| crystal | system | functional | remark | log10 of the net rate per site in s⁻¹, ignoring competing reactions (150 °C) | log10 of the net rate per site in s⁻¹, ignoring competing reactions (250 °C) | log10 of the net rate per site in s⁻¹, ignoring competing reactions (350 °C) |
|---|---|---|---|---|---|---|
| OH-terminated amorphous Al2O3 (7.2 OH nm⁻²) | reaction [CH3S]* + Mo(CO)6 → [CH3S]Mo(CO)5* + CO at a full inhibitor layer of methanethiol (bound by MeSH + OH* → CH3S* + H2O; 4.5 per nm²), less one molecule per cell,, 1.11 nm² cell, gas at 10 Pa | transition-state theory on ωB97M-V//r2SCAN+rVV10 | not checked against measurements; an unconfirmed saddle; one patch of a glass that a learned potential made; the slab has a lower form; with estimated vibrations | -4.7 | -3.8 | -3.3 |